Simulation summary

Task: estimate the r²SCAN result for Hf6NbBi2 (No. 189).
Answer: quadrupole coupling size (Bi) 16.3 MHz and highest NQR line (Bi) 2.72 MHz

Task: estimate the r²SCAN+rVV10 result for SrBi2S4 (No. 63).
Answer: quadrupole coupling size (Bi) 124 MHz and highest NQR line (Bi) 20.7 MHz

Task: estimate the r²SCAN result for BaZn2Ga2 (No. 139).
Answer: quadrupole coupling size (Zn) 5.66 MHz, highest NQR line (Zn) 1.70 MHz, field gradient Vzz (Ga) 2.33 ×10²¹ V/m², field gradient's asymmetry (Ga) 0.00, quadrupole coupling size (Ga) 9.65 MHz and highest NQR line (Ga) 4.82 MHz

Task: estimate the r²SCAN+rVV10 result for Yb2SI2 (No. 166).
Answer: quadrupole coupling size (I) 103 MHz and highest NQR line (I) 30.9 MHz

Q: What does r²SCAN give for ScHfRuCu (No. 99)?
A: The quadrupole coupling size (Hf) is 390 MHz, the highest NQR line (Hf) is 83.6 MHz, the field gradient Vzz (Ru) is 4.02 ×10²¹ V/m², the field gradient's asymmetry (Ru) is 0.00, the quadrupole coupling size (Ru) is 44.7 MHz and the highest NQR line (Ru) is 13.4 MHz.

Q: What does r²SCAN give for CoZn2Ga (No. 59)?
A: The quadrupole coupling size (Zn) is 5.36 MHz, the highest NQR line (Zn) is 1.50 MHz, the field gradient Vzz (Ga) is 5.76 ×10²¹ V/m², the field gradient's asymmetry (Ga) is 0.36, the quadrupole coupling size (Ga) is 23.8 MHz and the highest NQR line (Ga) is 12.1 MHz.

Q: What does r²SCAN give for Hf6BBi2 (No. 189)?
A: The quadrupole coupling size (Bi) is 35.8 MHz and the highest NQR line (Bi) is 5.96 MHz.

Q: What does r²SCAN+rVV10 give for KHgAlBr4 (No. 74)?
A: The quadrupole coupling size (Al) is 3.70 MHz and the highest NQR line (Al) is 1.07 MHz.

Task: estimate the r²SCAN+rVV10 result for stannite Cu2MnGeTe4.
Answer: quadrupole coupling size (Mn) 10.6 MHz, highest NQR line (Mn) 3.17 MHz, field gradient Vzz (Ge) 0.147 ×10²¹ V/m², field gradient's asymmetry (Ge) 0.70, quadrupole coupling size (Ge) 0.697 MHz and highest NQR line (Ge) 0.111 MHz

Task: estimate the r²SCAN result for Hf2ZnN (No. 166).
Answer: quadrupole coupling size (Zn) 32.6 MHz, highest NQR line (Zn) 9.78 MHz, field gradient Vzz (N) -0.51 ×10²¹ V/m², field gradient's asymmetry (N) 0.00, quadrupole coupling size (N) 0.254 MHz and highest NQR line (N) 0.191 MHz

Q: What does r²SCAN+U give for NiAlF5 (No. 71)?
A: The quadrupole coupling size (Al) is 1.91 MHz and the highest NQR line (Al) is 0.509 MHz.

Task: estimate the r²SCAN+rVV10 result for RbBaSbSe4 (No. 11).
Answer: quadrupole coupling size (Ba) 30.9 MHz, highest NQR line (Ba) 16.0 MHz, field gradient Vzz (Sb) 3.21 ×10²¹ V/m², field gradient's asymmetry (Sb) 0.28, quadrupole coupling size (Sb) 42.1 MHz and highest NQR line (Sb) 12.4 MHz

Task: estimate the r²SCAN+rVV10 result for BaSrPb2Br8 (No. 47).
Answer: quadrupole coupling size (Sr) 6.54 MHz, highest NQR line (Sr) 1.08 MHz, field gradient Vzz (Pb) -0.71 ×10²¹ V/m² and field gradient's asymmetry (Pb) 0.19

Task: estimate the r²SCAN result for LaMg2CuAu4 (R-3m).
Answer: quadrupole coupling size (Mg) 6.39 MHz, highest NQR line (Mg) 1.92 MHz, field gradient Vzz (Cu) 0.98 ×10²¹ V/m², field gradient's asymmetry (Cu) 0.00, quadrupole coupling size (Cu) 5.21 MHz and highest NQR line (Cu) 2.61 MHz

Task: estimate the r²SCAN result for La2RuPdN (No. 123).
Answer: quadrupole coupling size (Ru) 235 MHz, highest NQR line (Ru) 70.5 MHz, field gradient Vzz (N) -3.19 ×10²¹ V/m², field gradient's asymmetry (N) 0.00, quadrupole coupling size (N) 1.58 MHz and highest NQR line (N) 1.18 MHz

Q: What does r²SCAN give for CoCr2Se4 (No. 12)?
A: The quadrupole coupling size (Cr) is 1.65 MHz and the highest NQR line (Cr) is 0.830 MHz.

Q: What does r²SCAN give for Sr3BiRhO6 (R-3c)?
A: The quadrupole coupling size (O) is 3.97 MHz and the highest NQR line (O) is 1.11 MHz.

Task: estimate the r²SCAN+rVV10 result for C6H3ClF3NO (P21/c).
Answer: quadrupole coupling size (N) 1.83 MHz, highest NQR line (N) 1.74 MHz, field gradient Vzz (Cl) 36.4 ×10²¹ V/m², field gradient's asymmetry (Cl) 0.13, quadrupole coupling size (Cl) 71.9 MHz and highest NQR line (Cl) 36.0 MHz

Task: estimate the r²SCAN+rVV10 result for K2MgThTe4 (P2/m).
Answer: quadrupole coupling size (Th) 732 MHz and highest NQR line (Th) 215 MHz

Q: What does r²SCAN+rVV10 give for CaRuF6 (No. 12)?
A: The quadrupole coupling size (Ru) is 242 MHz and the highest NQR line (Ru) is 72.4 MHz.

Task: estimate the r²SCAN+U result for BeMnSi2O6 (No. 15).
Answer: quadrupole coupling size (Mn) 53.9 MHz, highest NQR line (Mn) 15.6 MHz, field gradient Vzz (Si) -2.24 ×10²¹ V/m² and field gradient's asymmetry (Si) 0.60

Task: estimate the r²SCAN result for Cr4InGeN2 (No. 187).
Answer: quadrupole coupling size (Ge) 73.0 MHz, highest NQR line (Ge) 12.2 MHz, field gradient Vzz (N) 0.13 ×10²¹ V/m², field gradient's asymmetry (N) 0.00, quadrupole coupling size (N) 0.064 MHz and highest NQR line (N) 0.048 MHz

Task: estimate the r²SCAN+rVV10 result for Ba7Bi2SbO2 (No. 139).
Answer: quadrupole coupling size (O) 1.50 MHz and highest NQR line (O) 0.449 MHz

Task: estimate the r²SCAN+U result for CoRuF6 (R-3).
Answer: quadrupole coupling size (Ru) 268 MHz, highest NQR line (Ru) 80.3 MHz, field gradient Vzz (F) 15.3 ×10²¹ V/m² and field gradient's asymmetry (F) 0.08

Task: estimate the r²SCAN result for CeThTiN4 (No. 63).
Answer: quadrupole coupling size (Ti) 52.5 MHz and highest NQR line (Ti) 11.3 MHz

Task: estimate the r²SCAN+U result for Ba3TiTa2O9 (No. 2).
Answer: quadrupole coupling size (Ta) 169 MHz and highest NQR line (Ta) 34.1 MHz

Q: What does r²SCAN give for LaNbAsO (P4/nmm)?
A: The quadrupole coupling size (Nb) is 34.7 MHz, the highest NQR line (Nb) is 5.78 MHz, the field gradient Vzz (As) is -2.10 ×10²¹ V/m², the field gradient's asymmetry (As) is 0.00, the quadrupole coupling size (As) is 15.8 MHz and the highest NQR line (As) is 7.89 MHz.

Q: What does r²SCAN give for lithium aluminium sulfate (No. 12)?
A: The quadrupole coupling size (Al) is 4.07 MHz, the highest NQR line (Al) is 1.17 MHz, the field gradient Vzz (S) is -3.16 ×10²¹ V/m², the field gradient's asymmetry (S) is 0.41, the quadrupole coupling size (S) is 5.30 MHz and the highest NQR line (S) is 2.72 MHz.

Task: estimate the r²SCAN result for Cs2CuF6 (I4/mmm).
Answer: quadrupole coupling size (Cu) 76.6 MHz and highest NQR line (Cu) 38.3 MHz

Task: estimate the r²SCAN+rVV10 result for Na2Pb3ThSe6 (No. 12).
Answer: quadrupole coupling size (Th) 484 MHz and highest NQR line (Th) 133 MHz

Task: estimate the r²SCAN+rVV10 result for CuSO3 (No. 12).
Answer: quadrupole coupling size (S) 35.7 MHz and highest NQR line (S) 17.9 MHz

Q: What does r²SCAN give for huntite CaMg3(CO3)4?
A: The quadrupole coupling size (Mg) is 1.59 MHz and the highest NQR line (Mg) is 0.430 MHz.